DFT results

Calculations on a pair made of the F interstitial and Cd on the Ga site in wurtzite GaN (charge -1, spin 1/2, about C1 symmetry, nucleus: N with 4 Ga at 1.94 to 1.96 Å, 2.78 Å from the atom with the most spin) with HSE yield an a_iso(¹⁴N) of 11.3 MHz, a dipolar hyperfine coupling T of ¹⁴N (A∥ = A_iso + 2T) of 4.58 MHz, a ¹⁴N quadrupole coupling constant e²qQ/h of 0.20 MHz, a η of 0.68, a ∫(ρ↑ − ρ↓) dV over the atom's Voronoi cell of 0.084 electrons and an integrated s spin density inside the atomic PAW sphere of 0.005 electrons.
Calculations on Hg on Si's site in β-Si3N4 in P63/m (charge 0, spin 1, about Cs symmetry, nucleus: N with 2 Si at 1.71 Å and 1 Hg at 2.16 Å, 3.15 Å from the atom with the most spin) with DD-PBE0 on HSE06 geometries yield an a_iso(¹⁴N) of 8.74 MHz, a dipolar hyperfine coupling T of ¹⁴N (A∥ = A_iso + 2T) of 14.2 MHz, a ¹⁴N quadrupole coupling constant e²qQ/h of 4.27 MHz and a ∫(ρ↑ − ρ↓) dV over the atom's Voronoi cell of 0.555 electrons.
With r2SCAN on HSE06 geometries, we obtain for a pair made of N on the O site and Ca on the Hf site in m-HfO2 (charge -2, spin 1/2, on the O site with 4 Hf at a mean 2.20 Å, about C1 symmetry, nucleus: N with 3 Hf at 2.14 to 2.19 Å and 1 Ca at 2.48 Å, part of the defect and with the most spin) (remark: in a test radical the isotropic part was over 25% off the all-electron value) an a_iso(¹⁴N) of 42.1 MHz and a dipolar hyperfine coupling T of ¹⁴N (A∥ = A_iso + 2T) of 37.0 MHz.
With r2SCAN on HSE06 geometries, we obtain for Zn on the B site in c-BN (charge 0, spin 1/2, about C3v symmetry, nucleus: N with 4 B at 1.56 to 1.57 Å, 2.38 Å from the atom with the most spin, mean of 3 alike) (remark: in a test radical the isotropic part was over 25% off the all-electron value) an a_iso(¹⁴N) of 5.69 MHz and a dipolar hyperfine coupling T of ¹⁴N (A∥ = A_iso + 2T) of 3.14 MHz.
Calculations on Mn on the Al site in 2H-AlN (charge -1, spin 5/2, about C3v symmetry, nucleus: N with 3 Al at 1.84 to 1.85 Å and 1 Mn at 2.08 Å, 2.08 Å from the atom with the most spin) with DD-PBE0 on HSE06 geometries yield an a_iso(¹⁴N) of 1.09 MHz, a dipolar hyperfine coupling T of ¹⁴N (A∥ = A_iso + 2T) of 0.24 MHz, a ¹⁴N quadrupole coupling constant e²qQ/h of -0.07 MHz and a ∫(ρ↑ − ρ↓) dV over the atom's Voronoi cell of 0.070 electrons.
Calculations on a pair made of P on the Si site and P on the Si site in orthorhombic Si2N2O in Cmc21 (charge +1, spin 1/2, about C1 symmetry, nucleus: N with 1 P at 1.66 Å and 2 Si at 1.75 to 1.76 Å, 4.69 Å from the atom with the most spin) with HSE (remark: this charge is never the stable one) yield an a_iso(¹⁴N) of 4.31 MHz, a dipolar hyperfine coupling T of ¹⁴N (A∥ = A_iso + 2T) of 1.30 MHz, a ¹⁴N quadrupole coupling constant e²qQ/h of -3.10 MHz, a η of 0.46, a ∫(ρ↑ − ρ↓) dV over the atom's Voronoi cell of 0.021 electrons and an integrated s spin density inside the atomic PAW sphere of 0.002 electrons.
Calculations on a pair made of N on the O site and N on the O site in tetragonal ZrSiO4 in I41/amd (charge +1, spin 1/2, about C1 symmetry, nucleus: N with 1 N at 1.36 Å, 1 Si at 1.78 Å and 1 Zr at 2.16 Å, part of the defect and with the most spin) with PBEsol on HSE06 geometries (remark: a lower, rearranged state exists) yield an a_iso(¹⁴N) of 16.7 MHz, a dipolar hyperfine coupling T of ¹⁴N (A∥ = A_iso + 2T) of 26.1 MHz, a ¹⁴N quadrupole coupling constant e²qQ/h of -3.64 MHz and a ∫(ρ↑ − ρ↓) dV over the atom's Voronoi cell of 0.520 electrons.
Calculations on a pair made of N on the O site and N on the O site in tetragonal GeO2 (charge +1, spin 1/2, about C1 symmetry, nucleus: N with 1 N at 1.44 Å and 3 Ge at 1.92 to 2.08 Å, part of the defect, 1.44 Å from the atom with the most spin) with HSE (remark: this charge is never the stable one) yield an a_iso(¹⁴N) of -1.27 MHz, a dipolar hyperfine coupling T of ¹⁴N (A∥ = A_iso + 2T) of 6.60 MHz, a ¹⁴N quadrupole coupling constant e²qQ/h of 4.50 MHz, a η of 0.60, a ∫(ρ↑ − ρ↓) dV over the atom's Voronoi cell of 0.105 electrons and an integrated s spin density inside the atomic PAW sphere of 0.001 electrons.
With HSE, we obtain for a pair made of Zn on the Ga site and N on the O site in monoclinic Ga2O3 (charge +2, spin 1, on the Ga site with 4 O at a mean 1.84 Å and the O site with 3 Ga at a mean 1.91 Å, about C1 symmetry, nucleus: N with 1 O at 1.27 Å and 1 Zn at 2.20 Å, part of the defect and with the most spin) (remark: the ground state is unsure) an a_iso(¹⁴N) of 23.3 MHz, a dipolar hyperfine coupling T of ¹⁴N (A∥ = A_iso + 2T) of -19.1 MHz, a ¹⁴N quadrupole coupling constant e²qQ/h of 2.00 MHz, a η of 0.79, a ∫(ρ↑ − ρ↓) dV over the atom's Voronoi cell of 1.324 electrons and an integrated s spin density inside the atomic PAW sphere of 0.033 electrons.